DFT results

| Crystal | Symmetry | Case | Method | Remark | Result |
|---|---|---|---|---|---|
| Cd2OS | P3m1 | neutral Cd interstitial, 36-atom cell, from the pure elements | r²SCAN+D4 | doubtful | E_f 1.09 eV |
| AuPS2 | - | neutral missing phosphorus atom in a sheet, supercell size: 32 atoms | DFT-r2SCAN | doubtful | CBM depth below vacuum 5.37 eV |
| Ti-Co-Ni compound TiCo4Ni4 | I4/mmm, no. 139 | - | EAM (force field) | - | bulk modulus K 165 GPa |
| V-W-Ru compound V3WRu2 | - | (010)-oriented film, approximately 13 Å thick, {110} in cubic notation | DFT-PBEsol | - | DOS near EF (about ±0.2 eV) 0.855 states/eV per atom |
| V2Mo7 | P-3m1 | neutral V vacancy, 36-atom cell, Mo-rich | r²SCAN+rVV10+SOC | doubtful: it includes the strain energy of another functional's geometry | E_f 3.67 eV |
| lanthanum iron palladium oxide La2FePdO6 | R-3, no. 148 | (11-20) face, slab thickness = 11.3 Å | DFT-r2SCAN | not the ground state | DOS near EF (about ±0.2 eV) 0.111 states/eV per atom; degree of spin polarisation around EF 98.14 %; maximum site-projected spin moment 3.612 Bohr magnetons |
| Mo-Sn compound MoSn5 | I4/mcm, no. 140 | neutral missing molybdenum atom, supercell size: 24 atoms | r²SCAN+D3(BJ) | - | DOS near EF (about ±0.4 eV) 0.434 states/eV per atom |
| Sc-In-Ga compound Sc6InGa5 | Immm, no. 71 | neutral missing scandium atom (next to 6 Ga, 2 In and 6 Sc), supercell size: 24 atoms, reference: pure elements | DFT-r2SCAN | - | E_f 1.03 eV |
| TaMoSi | P-62m | (10-10) surface, 6.0 Å film | DFT-r2SCAN | - | WF 4.58 eV |
| La2Ru3Fe | R-3m | - | DFT-r2SCAN | - | DOS near EF (about ±0.4 eV) 0.942 states/eV per atom; degree of spin polarisation around EF -17.76 %; maximum site-projected spin moment 2.815 Bohr magnetons |
| La-Pd-Cu-Al compound La2PdCu3Al4 | P-4m2, no. 115 | silicon atom occupying an aluminum lattice site (site 1 of 3), 1 of 16 replaced | r²SCAN+SOC | - | DOS near EF (about ±0.4 eV) 0.589 states/eV per atom |
| barium rhodium germanide BaRh6Ge4 | P-6m2, no. 187 | neutral missing rhodium atom (5-fold site), supercell size: 33 atoms, reference: pure elements | r²SCAN+D3(BJ)-ATM | - | E_f 1.98 eV |
| In3Al2PSb4(11-20) surface | R3m, no. 160 | slab thickness = 8.8 Å | DFT-HSE06 | doubtful: it includes the strain energy of another functional's geometry | surface energy 0.47 J/m^2 |
| NaRhSe2 | R3m | Cl substituting for Se (site 1 of 2), 12.5% Cl | MGGAC | - | calculated maximum gap around the Fermi energy 1.077 eV; calculated energy separation between the highest filled and lowest empty states 0.000 eV |
| Rb2Ga2As2O | C2/m, no. 12 | - | optB88-vdW | - | average volume per atom 25.0 A^3/atom |
| Ca12Sn2SiGeO4 | Pmm2, no. 25 | - | DFT-HSE06 | - | avg. distance from Si to its 12 NNs 3.351 Å |
| BaAg2SnS2Se2 | C2, no. 5 | - | DFT-HSE06 | - | average volume per atom 27.2 A^3/atom |
| titanium orthosilicate (TiSiO4) | F-43m, no. 216 | neutral silicon on the titanium site, supercell size: 24 atoms, reference: pure elements | MACE-MPA-0 (machine-learned potential) | - | E_f 1.07 eV |
| SrCdH4F8 | F222, no. 22 | - | SevenNet-l3i5 (machine-learned potential) | - | ΔEf -2.28 eV atom⁻¹ |
| dipotassium sulfite (K2SO3) | P-3m1, no. 164 | nitrogen atom occupying an oxygen lattice site, 1 of 18 replaced | DFT-PBEsol | - | lattice parameter along the a axis 5.952 Å; lattice constant c 6.989 Å; mean distance between the dopant and the closest atom 1.510 Å; relative change in mean atomic volume 1.031 % |
| Sc2CuSi3 | Fmmm | - | r²SCAN+SOC | - | DOS near EF (about ±0.4 eV) 0.328 states/eV per atom |
| BaCa3Sb2O | I4mm | - | DFT-PBEsol | doubtful: two programs disagree under PBEsol | average high-frequency dielectric constant 9.508; n_avg (long-wavelength limit, mean over directions) 3.084 |
| Mg2SeTe | P3m1 | (11-20) surface, 11.0 Å film | DFT-r2SCAN | - | surface energy 0.38 J/m^2 |
| Ge3Se4(010) surface | C2/m, no. 12 | slab thickness = 3.7 Å | DFT-r2SCAN | doubtful | DOS near EF (about ±0.2 eV) 0.274 states/eV per atom |